Computed values

| compound | symmetry | system | method | specific surface energy [J m⁻²] |
|---|---|---|---|---|
| (211)-oriented TiNiZn<sub>2</sub> surface | Fm-3m | no spin | r2SCAN | 1.63 |
| (010)-oriented TiRuO<sub>4</sub> surface | Cmmm | - | r2SCAN | 0.88 |
| (211)-oriented TiTaRe<sub>2</sub> surface | Fm-3m | - | r2SCAN | 3.49 |
| (100)-oriented Cs<sub>4</sub>Te<sub>3</sub>S<sub>3</sub> surface | P1 | - | r2SCAN | 0.17 |